DFT results

Crystal & Symmetry & System & Functional & Remark & Formation energy [eV] \\
\hline
GaAl2PAs2 & P3m1 & neutral Al vacancy (next to 1 As and 3 P), 24-atom cell, from the pure elements & WC & doubtful: it includes the strain energy of another functional's geometry & 4.34 \\
beta-BiI & - & v_I× center (site 1 of 2), in the bismuth-rich limit, using a cell of 24 atoms & MACE-MPA-0+D3(BJ) (machine-learned potential) & - & 1.02 \\
Ga₄In₂P₅As & Pm & v_P× center (site 5 of 5), 24-site supercell, all Δμ = 0 relative to the elemental phases & RPBE & doubtful: it includes the strain energy of another functional's geometry & 1.95 \\
Ti-Ta-Al compound TiTaAl₆ & Cmmm & v_Ta× center, 32-site supercell, all Δμ = 0 relative to the elemental phases & MACE-MPA-0 (machine-learned potential) & - & 2.22 \\
Sn₃S₅Se & P3m1 & v_Sn× center (site 1 of 3), 36-site supercell, all Δμ = 0 relative to the elemental phases & PBE+D3(BJ) & doubtful & 3.70 \\
Sr2Ta2O7 & Fd-3m & neutral Sr vacancy, 44-atom cell, from the pure elements & GGA-PBE & - & 7.84 \\
ordered ZnS₀.₅Se₀.₅ & P4̄m2 & Se_S× center, 32-site supercell, all Δμ = 0 relative to the elemental phases & r²SCAN & - & 0.27 \\
Co-Ru-Al compound CoRuAl₂ & Fm3̄m & Al_Co× center, 32-site supercell, all Δμ = 0 relative to the elemental phases & MS2 & doubtful: it includes the strain energy of another functional's geometry & 0.95 \\
Sn₂GeS₂Se₄ & - & Sn_Se× center (site 3 of 4) in a sheet, 27-site supercell, all Δμ = 0 relative to the elemental phases & GGA-PBEsol & doubtful & 0.34 \\
ruthenium antimonide (Ru₃Sb) & Pm3̄m & Ru_Sb× center, in the antimony-rich limit, using a cell of 32 atoms & GGA-PBE & doubtful: it includes the strain energy of another functional's geometry & -2.93 \\
ordered MoSe₀.₅Te₁.₅ & P3̄m1 & v_Te× center (site 2 of 3), 36-site supercell, all Δμ = 0 relative to the elemental phases & rev-vdW-DF2 & - & 2.57 \\
A15 SnZr₃ & - & Sn_Zr× center, in the tin-rich limit, using a cell of 32 atoms & PET-OMat-S (machine-learned potential) & - & -0.79 \\